{"compound": "ScZr2NiCu2In3", "space_group": "Amm2", "method": "r2SCAN", "elastic constant (C11) [GPa]": 130, "elastic constant (C12) [GPa]": 103, "elastic constant (C13) [GPa]": 102, "elastic constant (C22) [GPa]": 201, "elastic constant (C23) [GPa]": 58.0, "elastic constant (C33) [GPa]": 194}
{"compound": "tetragonal Ag3Sr5", "space_group": "I4/mcm", "method": "r2SCAN", "colour CIELAB (L*)": 86, "colour CIELAB (a*)": -1, "colour CIELAB (b*)": 9, "colour CIELAB (C*)": 9}
{"compound": "rhombohedral CuCo2Y", "space_group": "R3m", "method": "r2SCAN", "resistivity times mean free path along worst axis [×10⁻¹⁶ Ω m²]": 24.2, "spin polarisation of current [%]": 43}
{"compound": "monoclinic Nb2TaTe6", "space_group": "Cm", "method": "r2SCAN+rVV10", "electrons per atom (filled shells, Ta 5d)": 4.1, "band centre from the Fermi level (filled shells, Ta 5d) [eV]": -2.61, "electrons per atom (filled shells, Nb 4d)": 4.4, "band centre from the Fermi level (filled shells, Nb 4d) [eV]": -2.34, "electrons per atom (filled shells, Te 5s)": 1.8, "band centre from the Fermi level (filled shells, Te 5s) [eV]": -11.38}
{"compound": "Co2O3", "space_group": "Pbca", "method": "r2SCAN+U", "elastic constant (C11) [GPa]": 507, "elastic constant (C12) [GPa]": 200, "elastic constant (C13) [GPa]": 141, "elastic constant (C22) [GPa]": 514, "elastic constant (C23) [GPa]": 125, "elastic constant (C33) [GPa]": 554}
{"compound": "C10H8N2O2S", "space_group": "P-1", "method": "r2SCAN+rVV10", "mean Bader basin volume (C) [Å³]": 9.8, "mean Bader basin volume (H) [Å³]": 6.4, "mean Bader basin volume (O) [Å³]": 17.8, "mean Bader basin volume (N) [Å³]": 14.2, "mean Bader basin volume (S) [Å³]": 15.8}
{"compound": "orthorhombic Al8Co2Pr", "space_group": "Pbam", "method": "r2SCAN", "plasma frequency [eV]": 2.41, "rms Fermi velocity [×10⁵ m/s]": 3.08, "resistivity times mean free path [×10⁻¹⁶ Ω m²]": 29.2, "lowest plasma frequency [eV]": 1.55, "highest plasma frequency [eV]": 3.20, "resistivity times mean free path along best axis [×10⁻¹⁶ Ω m²]": 19.5}
{"compound": "orthorhombic Sn4CaSe5", "space_group": "Immm", "method": "r2SCAN+rVV10", "energy above hull [meV/atom]": 51, "cohesive energy [eV/atom]": 3.76, "density [g/cm³]": 5.63, "formation energy with spin-orbit coupling [eV/atom]": -0.790}